Computed values

Calculations on Hf3NbN4 in Pm-3m with r2SCAN yield a density of states N(E) averaged over approximately EF ± 0.4 eV of 0.392 states/eV per atom.
With r2SCAN, we obtain for an antimony-on-silicon substitution (next to 6 Si, 5 Ti and 1 W) in WTi₃Si₂Ge₂ in Pm (1/8 substitution) a density of states N(E) averaged over approximately EF ± 0.4 eV of 0.528 states/eV per atom.
With r2SCAN+rVV10, we obtain for a germanium-on-aluminum substitution (next to 6 Al and 6 Ti) in titanium tungsten aluminum carbide Ti₂W₂AlC₃ in P3m1 (16.7% Ge substitution) a density of states N(E) averaged over approximately EF ± 0.4 eV of 0.296 states/eV per atom.
With PBE, we obtain for a lead-on-thallium substitution (site 2 of 3) in Tl₆Sb₅Bi in P4̄m2 (1/12 substitution) a density of states N(E) averaged over approximately EF ± 0.4 eV of 0.243 states/eV per atom.